A defect pair of a B substitutional on C and Si on the C site (BC–SiC) in 4H-silicon carbide (4H polytype, charge 0, spin 1/2, on the quasi-cubic site of C and the quasi-cubic site of C, about C1 symmetry, nucleus: Si with 2 C at 1.85 Å, 1 B at 1.92 Å and 1 Si at 2.19 Å, 1.92 Å from the atom with the most spin) was studied in HSE06, where its net unpaired spin inside the atomic Voronoi polyhedron equals 0.121 electrons, its s-orbital spin population in the atom's PAW sphere equals 0.002 electrons, its spin-up minus spin-down p occupation in the atom's PAW sphere equals 0.064 electrons and its d-projected spin magnetization within the atom's PAW sphere equals 0.014 electrons.
A Ti substitutional on Hf (TiHf) in polar orthorhombic hafnium oxide (space group No. 29) (charge -1, spin 1/2, about C1 symmetry, nucleus: Hf with 7 O at 2.05 to 2.27 Å, 3.54 Å from the atom with the most spin) was studied in DD-PBE0 on HSE06 geometries (remark: the electron may be partly the host's own), where its net unpaired spin inside the atomic Voronoi polyhedron equals 0.000 electrons.
Within r²SCAN on HSE06 geometries, a defect pair of a F substitutional on O and a Sc substitutional on Hf (FO–ScHf) in ordered Hf$_{0.5}$Zr$_{0.5}$O$_{2}$ (space group No. 7) (polar orthorhombic phase, Hf and Zr in alternate (001) planes, charge -1, spin 1/2, on the O site with 2 Hf and 1 Zr at a mean 2.11 Å, about C1 symmetry, nucleus: Hf with 7 O at 2.06 to 2.32 Å, 3.26 Å from the atom with the most spin) is found to have a net unpaired spin inside the atomic Voronoi polyhedron of 0.083 electrons.
Within r²SCAN on HSE06 geometries, a W substitutional on Zr (WZr) in monoclinic zirconia (charge +1, spin 1/2, about C1 symmetry, nucleus: Zr with 7 O at 2.05 to 2.27 Å, 3.44 Å from the atom with the most spin) is found to have a net unpaired spin inside the atomic Voronoi polyhedron of 0.009 electrons.
Within r²SCAN on HSE06 geometries, Au on Si's site next to Sn on Si's site in diamond cubic Si (space group Fd-3m) (charge 0, spin 1/2, about Cs symmetry, nucleus: Si with 4 Si at 2.32 to 2.36 Å, 4.7 Å from the atom with the most spin, mean of 2 alike) is found to have a net unpaired spin inside the atomic Voronoi polyhedron of 0.019 electrons.
A defect pair of a Hf substitutional on Al and a Ti substitutional on Al (HfAl–TiAl) in wurtzite aluminum nitride (space group No. 186) (charge +1, spin 1/2, about Cs symmetry, nucleus: Ti with 4 N at 1.94 to 2.08 Å, part of the defect and with the most spin) was studied in HSE06, where its net unpaired spin inside the atomic Voronoi polyhedron equals 0.825 electrons, its s-orbital spin population in the atom's PAW sphere equals 0.006 electrons, its spin-up minus spin-down p occupation in the atom's PAW sphere equals 0.006 electrons and its d-projected spin magnetization within the atom's PAW sphere equals 0.776 electrons.